PET-OMat-S (machine-learned potential) run on BaSrV₂O₆ in Fm3̄m finished: vL (polycrystal) = 6.758 km s⁻¹, polycrystalline transverse sound velocity = 3.636 km s⁻¹, elastic-constant Debye temperature TD = 521.7 K
GGA-PBE run on InGaPAs in Pmm2, +0.5% biaxial strain in the (100) plane (remark: without LO-TO splitting) finished: highest phonon wavenumber at q = 0 (without LO–TO splitting) = 303 1/cm
GGA-PBEsol run on LiCaCrF₆ in P3̄1c, shear strain of +6.75% between the [11̄00] and [0001] directions finished: net magnetization = 0.33 μ_B/atom
GGA-PBEsol run on AgGaSn in I4mm, +1% (001) biaxial strain finished: electronic density of states near the Fermi level (within about 0.2 eV) = 0.421 states/eV per atom, average in-plane stress (tensile positive) = 0.754 GPa
SevenNet-l3i5 (machine-learned potential) run on ordered In₀.₅Al₀.₅O in R3̄m finished: wavenumber of the lowest-lying optical phonon at the Brillouin zone centre (negative if imaginary) = -70.57 1/cm
LDA run on 1T-titanium diselenide in P3̄m1, +1% (0001) biaxial strain finished: wavenumber of the lowest-lying optical phonon at the Brillouin zone centre (negative if imaginary) = 143.2 1/cm
GLLB-SC run on Ca₂PI in R3̄m, uniaxially strained by +2.4% along [112̄0] (remark: doubtful) finished: electron effective mass m* = 0.49 m_e
GGA-PBE run on CoPtNi in Imm2, (001)-plane biaxial strain: +2%, cell clamped out of plane finished: electronic density of states near the Fermi level (within about 0.2 eV) = 1.026 states/eV per atom, ⟨vF⟩ = 3.069 10⁵ m/s, spin polarization near the Fermi level = -66.32 %, largest local magnetic moment (spin contribution) = 2.014 μB, E(ε) − E(0) = 12.92 meV per atom, average in-plane stress (tensile positive) = 8.725 GPa
MACE-MPA-0 (machine-learned potential) run on FeCoNi₂ in Pmm2, +2.4% (100) biaxial strain finished: E(ε) − E(0) = 8.551 meV per atom, average in-plane stress (tensile positive) = 4.789 GPa
MACE-MPA-0 (machine-learned potential) run on Ca₂OsH₆ in Fm3̄m finished: K0 = 61 GPa
GGA-PBEsol run on Hf3ZrO8 in Pmm2, +1.6% biaxial strain in the (001) plane finished: calculated lowest direct band-gap energy E_dir = 4.105 eV
PBE+D3(BJ) run on InVTe4 in P2/m, +1.5% biaxial strain in the (001) plane finished: maximum distance from Te to its first-shell neighbors = 2.962 Å, out-of-plane strain ε⊥ for the (001) orientation = -1.096 %